Calculated properties

PbBiO2Br (space group I4mm) by r2SCAN => magnetic moment 0.0 μB/atom
BaSrPb2O6 (space group Pmc21), (100)-oriented surface by r2SCAN => ionization potential 4.5 eV